Computed values

Task: estimate the AMSET (on r2SCAN's bands) result for TlSe-type TlInTe₂.
Answer: μn in the cell 94.7 cm²/Vs and μp in the cell 28.2 cm²/Vs

Q: What does AMSET (on r2SCAN's bands) give for Na₂PtS₂ [#36] (light: 405, lifetime: 1, gap: G0W0, bands: semilocal)?
A: The μn in the cell is 15.8 cm²/Vs and the μp in the cell is 3.6 cm²/Vs.

Q: What does AMSET (on r2SCAN's bands) give for TlYTe₄ [#125] (light: 638, lifetime: 1, gap: G0W0, bands: semilocal)?
A: The μn in the cell is 127.8 cm²/Vs and the μp in the cell is 84.9 cm²/Vs.

Task: estimate the AMSET (on r2SCAN's bands) result for Sr₂ZnS₃ [#62].
Answer: μn in the cell 34.1 cm²/Vs and μp in the cell 6.6 cm²/Vs

Task: estimate the AMSET (on r2SCAN's bands) result for GeTe₂ [#122] (light: sun, lifetime: 1, gap: G0W0, bands: semilocal).
Answer: μn in the cell 74.5 cm²/Vs and μp in the cell 68.0 cm²/Vs

Q: What does AMSET (on r2SCAN's bands) give for Tl₂ThTe₃ [#12]?
A: The μn in the cell is 7.1 cm²/Vs and the μp in the cell is 43.3 cm²/Vs.

Q: What does AMSET (on r2SCAN's bands) give for Ba4Ta2O9 [P63/m]?
A: The μn in the cell is 8.7 cm²/Vs and the μp in the cell is 0.9 cm²/Vs.

Q: What does AMSET (on r2SCAN's bands) give for Sc₂TeSe₂ [#70] (light: lamp, lifetime: 1, gap: HSE06, bands: semilocal)?
A: The μn in the cell is 70.4 cm²/Vs and the μp in the cell is 135.1 cm²/Vs.

Q: What does AMSET (on r2SCAN's bands) give for RuSi₄P₄ [#1] (light: lamp, lifetime: 1, gap: G0W0, bands: semilocal)?
A: The μn in the cell is 401.4 cm²/Vs and the μp in the cell is 93.5 cm²/Vs.

Q: What does AMSET (on r2SCAN+U's bands) give for ecandrewsite (ZnTiO₃)?
A: The μn in the cell is 6.9 cm²/Vs and the μp in the cell is 14.9 cm²/Vs.

Q: What does AMSET (on r2SCAN's bands) give for PbBiSe₂Br [#12]?
A: The μn in the cell is 40.8 cm²/Vs and the μp in the cell is 16.0 cm²/Vs.

Task: estimate the AMSET (on r2SCAN's bands) result for half-Heusler TiPtGe.
Answer: μn in the cell 185.4 cm²/Vs and μp in the cell 65.2 cm²/Vs

Task: estimate the AMSET (on r2SCAN's bands) result for ZnSiAsP [#24].
Answer: μn in the cell 499.7 cm²/Vs and μp in the cell 392.3 cm²/Vs

Task: estimate the AMSET (on r2SCAN's bands) result for wurtz-stannite Li₂CdSiS₄.
Answer: μn in the cell 76.9 cm²/Vs and μp in the cell 5.4 cm²/Vs

Q: What does AMSET (on r2SCAN's bands) give for corundum-type In2O3 [R-3c] (light: lamp, lifetime: 1, gap: HSE06, bands: semilocal)?
A: The μn in the cell is 432.3 cm²/Vs and the μp in the cell is 9.3 cm²/Vs.

Q: What does AMSET (on r2SCAN's bands) give for Ba2CdTe3 [Pnma]?
A: The μn in the cell is 23.9 cm²/Vs and the μp in the cell is 12.4 cm²/Vs.

Q: What does a device simulation on DFT inputs give for orthorhombic ZnSnN₂ [#33] (light: lamp, lifetime: 1, gap: HSE06, bands: semilocal, electron mobility: 590, hole mobility: 22) (remark: with an input set by hand)?
A: The μn in the cell is 590.0 cm²/Vs and the μp in the cell is 22.0 cm²/Vs.

Task: estimate the AMSET (on r2SCAN's bands) result for NbS₃-I.
Answer: μn in the cell 283.5 cm²/Vs and μp in the cell 41.4 cm²/Vs

Q: What does AMSET (on r2SCAN's bands) give for SbS2 [P21]?
A: The μn in the cell is 41.1 cm²/Vs and the μp in the cell is 27.8 cm²/Vs.

Task: estimate the AMSET (on r2SCAN's bands) result for AgMgGaSe₃ [#8].
Answer: μn in the cell 358.1 cm²/Vs and μp in the cell 25.7 cm²/Vs

Q: What does AMSET (on r2SCAN's bands) give for CuInTeS [#9] (light: 638, lifetime: 1, gap: HSE06, bands: semilocal)?
A: The μn in the cell is 1303.5 cm²/Vs and the μp in the cell is 52.9 cm²/Vs.

Q: What does AMSET (on r2SCAN's bands) give for MgCdTe2 [P-4m2]?
A: The μn in the cell is 250.2 cm²/Vs and the μp in the cell is 25.2 cm²/Vs.

Task: estimate the AMSET (on r2SCAN's bands) result for Ba₂AgInP₂F₂ [#115].
Answer: μn in the cell 71.6 cm²/Vs and μp in the cell 14.8 cm²/Vs

Q: What does AMSET (on r2SCAN's bands) give for anti-K2NiF4-type Ca₄As₂O (light: lamp, lifetime: 1, gap: HSE06, bands: semilocal, shift: -0.13) (remark: with an input set by hand)?
A: The μn in the cell is 62.3 cm²/Vs and the μp in the cell is 21.3 cm²/Vs.